First-principles data

ZrIn2 [Fddd] by DFT-HSE06 => N(E) within ~0.2 eV of EF 0.703 states/eV per atom
Ta3Tl [P4/mmm] by WC => N(E) within ~0.2 eV of EF 0.530 states/eV per atom, ⟨vF⟩ 3.760 10⁵ m/s